Calculated properties

BiSbTe₃ (R3m), neutral vacant Sb site, in the antimony-rich limit; r2SCAN+rVV10; energy of formation: 1.13 eV
SrMg₂S₃ (P-3m1), H interstitial defect, at the defect's most favorable μ limit; r2SCAN with HSE06 band edges; defect formation energy at mid-gap: 1.64 eV
ordered In₀.₇₅Ga₀.₂₅N (Cm), substitutional O impurity at the N site, lattice site 2a (0.43 0 0.1), host decomposition products as atomic reservoirs; r2SCAN with HSE06 band edges (remark: further charges may be stable; Its formation energy is below zero at every Fermi level, so either the crystal takes up this defect in bulk, or a competing phase that would limit it isn't listed); defect formation energy at mid-gap: -0.97 eV
Ca3Cu2O5 (Immm), (110) surface, ending in half a plane of O over Ca3Cu2O3; r2SCAN meta-GGA; Δz of surface O (positive away from the slab center): -0.28 Å
BaNiO₂ (Cmcm), substitutional Mn impurity at the Ni site; r2SCAN with HSE06 band edges; (0/1+) CTL above the VBM: 1.26 eV; (0/1+) CTL below the CBM: 1.42 eV; (1−/0) CTL above the VBM: 1.92 eV; (1−/0) CTL below the CBM: 0.76 eV
ordered Cd₀.₅Zn₀.₅Te (I-42d), substitutional Li impurity at the Cd site; HSE06 hybrid DFT; (1−/0) CTL above the VBM: 0.05 eV; (1−/0) CTL below the CBM: 1.83 eV
(11-1) ordered CdSiAs₀.₅P₁.₅ surface (C2), top layer P, then Si and, on the other side, top layer P, then CdSi; r2SCAN meta-GGA; average surface energy of the two slab faces: 0.76 J m⁻²; bulk CBM minus lowest unoccupied surface-state energy: 0.39 eV; half the trace of the mean surface stress tensor (tensile positive): 0.9 N/m
(100) BaMnSbF surface (P4/nmm), top layer BaMnSbF, then BaMnSbF; r2SCAN+rVV10; μ_loc (topmost Mn atoms): 4.16 Bohr magnetons
CoRu₇ (P-6m2), dilute Si solute; r2SCAN meta-GGA (remark: it replaces Ru; with a chemical potential of 0.0 eV for the replaced atom); solution energy relative to the elemental solute: -0.79 eV
AgInTeSe (Cc); r2SCAN+rVV10 with HSE06 band edges; p-type Fermi-level pinning energy relative to the valence band maximum: 0.03 eV; n-type Fermi-level limit below the conduction band edge: 0.02 eV
Ca2CuZn2P3 (P63/mmc), Cu vacancy; r2SCAN with HSE06 band edges; (1−/0) CTL above the VBM: 0.05 eV; (1−/0) CTL below the CBM: 0.83 eV
AgAlSeS (Cc), vacant S site; r2SCAN with HSE06 band edges; no-phonon line energy for hole trapping by the defect in charge state -1: 2.32 eV; Franck-Condon shift d_FC for capture of a hole by a center of charge -1: 0.37 eV; ⟨ħω⟩ (h⁺ capture, initial q = -1): 26 meV; lower bound on the HR factor for hole capture at charge -1: 14.0; classical hole capture barrier from the configuration coordinate diagram (initial charge -1): 2.55 eV; emission maximum assuming radiative hole capture by a center of charge -1: 1.95 eV
(01-12) MgPdF₆ surface (R-3), top layer F, then 2 F; r2SCAN meta-GGA; Δz of surface F (positive away from the slab center): 0.08 Å
double perovskite La₂ZnPtO₆, Pt and Zn on each other's sites, charge: 0; r2SCAN meta-GGA; formation energy of a close antisite pair: 1.33 eV
Na₃AgO₂ (Ibam), H interstitial defect; r2SCAN with HSE06 band edges; unpaired electron count at charge +1: 0.00; unpaired electron count at charge 0: 1; unpaired electron count at charge -1: 0.00
Bi₆MgO₈(SO₄)₂ (C2), substitutional Fe impurity at the Mg site; r2SCAN with HSE06 band edges; no-phonon line energy for hole trapping by the defect in charge state 0: 2.43 eV; Franck-Condon shift d_FC for capture of a hole by a center of charge 0: 0.97 eV; ⟨ħω⟩ (h⁺ capture, initial q = 0): 69 meV; lower bound on the HR factor for hole capture at charge 0: 14.2; classical hole capture barrier from the configuration coordinate diagram (initial charge 0): 0.55 eV; emission maximum assuming radiative hole capture by a center of charge 0: 1.46 eV
AgZnPO₄ (P2₁), vacant O site, on the 2a site, fractional coordinates 0.23, 0.17, 0.68; HSE06 hybrid DFT (remark: further charges may be stable); (0/2+) CTL above the VBM: 1.47 eV; (0/2+) CTL below the CBM: 2.42 eV
(100) Fe₅Si₃ surface (Im-3m), top layer half a layer of Fe, then FeSi₃; r2SCAN meta-GGA; μ_loc (topmost Fe atoms): 2.74 Bohr magnetons
GeSiS3 (P21/c), interstitial H; r2SCAN+rVV10 with HSE06 band edges; (1−/1+) CTL above the VBM: 1.33 eV; (1−/1+) CTL below the CBM: 1.56 eV
alpha-GaN, defect pair of a substitutional Mg impurity at the Ga site and a substitutional Fe impurity at the Ga site; HSE06 hybrid DFT; (1−/0) CTL above the VBM: 0.56 eV; (1−/0) CTL below the CBM: 2.64 eV
Y₂ScN₃ (P-3m1), substitutional Zr impurity at the Y site; HSE06 hybrid DFT (remark: further charges may be stable); (0/1+) CTL above the VBM: 0.99 eV; (0/1+) CTL below the CBM: 0.00 eV
Ba2ScO3F (I4mm), (100) surface, ending in Ba2ScO3F over Ba2ScO3F, from the bulk band edges; r2SCAN meta-GGA; electron affinity (EA): 0.06 eV
(100) FeRh₂Se₄ surface (C2/m), top layer half a layer of Fe, then 2 Se; r2SCAN meta-GGA; workfunction: 4.05 eV
KZn₂(BO₃)Cl₂ (R32), substitutional Be impurity at the B site; HSE06 hybrid DFT (remark: further charges may be stable); (1−/0) CTL above the VBM: 1.27 eV; (1−/0) CTL below the CBM: 4.32 eV